DFT results

Crystal; Symmetry; Functional; Result
Rb2KPbF8; P2/m; r2SCAN; "E_above_hull 50 meV per atom; atomisation energy per atom 3.45 eV per atom; ρ 4.02 g/cm^3; SOC-corrected formation energy -2.414 eV per atom"
Ni12Al3Ge; No. 123; r2SCAN; "ωp 3.10 eV; rms electron group velocity at EF 2.63 ×10⁵ m/s; ρ0λ product 16.1 ×10⁻¹⁶ Ω m²; smallest principal plasma frequency 2.71 eV; maximum Drude plasma frequency 3.28 eV; resistivity scaling figure of merit ρλ for the best axis 14.6 ×10⁻¹⁶ Ω m²"
KCmGeSe4; P21; r2SCAN+rVV10; "dNN(Ge–Se) 2.32 Å; Cm–Se nearest-neighbor distance 2.96 Å; dNN(K–Se) 3.30 Å"
MgRhCuZn; No. 216; r2SCAN; "real part ε1 of the complex permittivity for 633 nm light -8.9; imaginary permittivity ε″ at 633 nm 12"